Computed values

Calculations on Be₂STe in I4̄2d, tetragonal with r2SCAN yield a hole Fröhlich coupling constant of 0.468, a hole-polaron binding energy E_b of 34 meV and an average ħω_LO of 71 meV. With r2SCAN, we obtain for F₈Na₂U in I4/mmm, tetragonal a hole Fröhlich coupling constant of 8.53 and an average ħω_LO of 48 meV. With r2SCAN+U, we obtain for CrLiO₈W₂ in C2/c, monoclinic (at 300 K) a median velocity of phonons carrying heat along the best-conducting direction of 2.2 km/s and a median lifetime of heat-carrying phonons along the direction of highest thermal conductivity of 10 ps. Calculations on TbMn2Si2 in I4/mmm with r2SCAN yield an average vibrational frequency of the terbium atoms of 107 1/cm, an average vibrational frequency of the manganese atoms of 200 1/cm and an average vibrational frequency of the silicon atoms of 297 1/cm.